First-principles data

Formula & Space group & Theory & Mixing enthalpy with respect to R3 KNa$_2$YCl$_6$ and R3 KNa$_2$YBr$_6$ [meV per atom] \\
\hline
KNa$_2$YBr$_3$Cl$_3$ & P1, No. 1 & DFT-PBEsol & 1.658 \\